- gaseous CF3CF2CF2CF: ωB97M-V//ωB97X-D3(BJ) (remark: not checked against measurements) ionization energy (adiabatic, cation rearranged) 9.47 eV
- gaseous TiCl3Br, name: bromotrichlorotitanium: PBE0-D3(BJ)//ωB97X-D3(BJ) (remark: not checked against measurements) IP_ad 10.66 eV, E(neutral) − E(anion) with both at the neutral equilibrium geometry 2.36 eV, adiabatic electron affinity Eea 2.87 eV, vertical detachment energy (VDE) of the anion 3.28 eV
- gaseous RhBr3, name: rhodium tribromide: ωB97M-V//ωB97X-D3(BJ) (remark: not checked against measurements; a ground state's spin is unsure; the ion may have a lower form) IP_ad 9.73 eV
- gaseous CCl3Br, name: bromotrichloromethane: CCSD(T)//ωB97X-D3(BJ) (remark: not checked against measurements) first adiabatic ionization energy (cation fragmented but still loosely held together) 10.13 eV, adiabatic electron affinity Eea 1.39 eV, vertical detachment energy (VDE) of the anion 2.83 eV